compound  space group  method  computed lowest direct bandgap [eV]  D_calc [g/cm³]  E_compound − E_competing phases [meV per atom]
C12H8N4S2  P21/c  HSE06+D3  1.19  1.57  338